OH-terminated amorphous SiO2 (4.1 OH nm⁻²), reaction O-[C4H12NSi]* + AlMe3 → O-AlMe2* + [C4H12NSi]Me (AlMe3 = trimethylaluminium) at a full inhibitor layer of bis(dimethylamino)dimethylsilane (bound by SiMe2(NMe2)2 + H* → SiC4H12N* + C2H7N; 2.1 per nm²), 10 Pa gas pressure, 1.45 nm² cell by transition-state theory on r²SCAN+rVV10 (remark: not checked against measurements; one patch of a glass that a learned potential made; the slab has a lower form; with estimated vibrations) => log10 of the forward prefactor in s⁻¹ at 250 °C, with the adsorbed state as the initial state 13.1, lg(k/s⁻¹) for the reaction starting from the adsorbed state, 250 °C -5.9
clean (0001) facet of Ru, reaction [C6H17N2Si]* + Ru(chd)(CO)3 → [C6H17N2Si]Ru(chd)(CO)2* + CO (Ru(chd)(CO)3 = tricarbonyl(1,3-cyclohexadiene)ruthenium) at a full inhibitor layer of bis(dimethylamino)dimethylsilane (bound by SiMe2(NMe2)2 → SiC6H17N2* + ½ H2; 1.9 per nm²), 10 Pa gas pressure, 1.57 nm² cell by transition-state theory on r²SCAN+rVV10 (remark: not checked against measurements; a spectator ligand has slipped on or left its metal; from a constrained structure, not a true saddle; the true top may be higher; with estimated vibrations) => log10 of the forward prefactor in s⁻¹ at 250 °C, with the adsorbed state as the initial state 10.2, lg(k/s⁻¹) for the reaction starting from the adsorbed state, 250 °C -8.4
bare W(110), reaction Hf(NMe2)4 → Hf(NMe2)3* + NMe2* (Hf(NMe2)4 = tetrakis(dimethylamido)hafnium) at a full inhibitor layer of ethanol (bound by EtOH → C2H5O* + ½ H2; 6.7 per nm²), less one molecule per cell,, 1.48 nm² cell, gas at 10 Pa by transition-state theory on r²SCAN+rVV10 (remark: not checked against measurements; from a constrained structure, not a true saddle; the reference layer relaxed to a lower form; with estimated vibrations) => log10 of the forward prefactor in s⁻¹ at 250 °C, with the adsorbed state as the initial state 8.2, lg(k/s⁻¹) for the reaction starting from the adsorbed state, 250 °C -19.2
amorphous Si3N4 with 4.3 NH2 and 4.3 NH per nm², reaction N-H* + Hf(NMe2)4 → N-Hf(NMe2)3* + HNMe2 (Hf(NMe2)4 = tetrakis(dimethylamido)hafnium) at a full inhibitor layer of pivalic acid (bound by tBuCOOH + NH2* → C5H9O2* + NH3; 3.4 per nm²), 1.16 nm² cell, gas at 10 Pa by transition-state theory on r²SCAN+rVV10 (remark: not checked against measurements; from a constrained structure, not a true saddle; its edge-sharing tetrahedra may be unusually reactive; one patch of a glass that a learned potential made; the slab has a lower form; with estimated vibrations) => log10 of the forward prefactor in s⁻¹ at 250 °C, with the adsorbed state as the initial state 8.6, lg(k/s⁻¹) for the reaction starting from the adsorbed state, 250 °C -79.1
OH-terminated amorphous Al2O3 (7.2 OH nm⁻²), reaction MoOF4 → MoOF3* + F* at a full inhibitor layer of aniline (bound by aniline + OH* → C6H6N* + H2O; 4.5 per nm²), 10 Pa gas pressure, 1.11 nm² cell by transition-state theory on r²SCAN+rVV10 (remark: not checked against measurements; from a constrained structure, not a true saddle; one patch of a glass that a learned potential made; the slab has a lower form; the top may be a constrained point on the way into the layer; with estimated vibrations) => log10 of the forward prefactor in s⁻¹ at 400 °C, with the adsorbed state as the initial state 11.5, lg(k/s⁻¹) for the reaction starting from the adsorbed state, 400 °C 3.7
bare TiN(100), reaction MoO2Cl2 → MoO2Cl* + Cl* at a full inhibitor layer of CF3COOH (bound by CF3COOH → C2O2F3* + ½ H2; 5.6 per nm²), 1.78 nm² cell, gas at 10 Pa by transition-state theory on r²SCAN+rVV10 (remark: not checked against measurements; a higher saddle may lie on the way; its electronic state is in doubt; with estimated vibrations) => log10 of the forward prefactor in s⁻¹ at 400 °C, with the adsorbed state as the initial state 10.5, lg(k/s⁻¹) for the reaction starting from the adsorbed state, 400 °C -12.1
OH-terminated amorphous HfO2 (6.7 OH nm⁻²), reaction O-H* + HfCp2Cl2 → O-Hf(C5H5)Cl2* + CpH (HfCp2Cl2 = dichlorobis(cyclopentadienyl)hafnium) at a full inhibitor layer of bis(dimethylamino)dimethylsilane (bound by SiMe2(NMe2)2 + H* → SiC4H12N* + C2H7N; 1.7 per nm²), 10 Pa gas pressure, 1.19 nm² cell by transition-state theory on r²SCAN+rVV10 (remark: not checked against measurements; from a constrained structure, not a true saddle; one patch of a glass that a learned potential made; with estimated vibrations) => log10 of the forward prefactor in s⁻¹ at 250 °C, with the adsorbed state as the initial state 11.6, lg(k/s⁻¹) for the reaction starting from the adsorbed state, 250 °C -12.1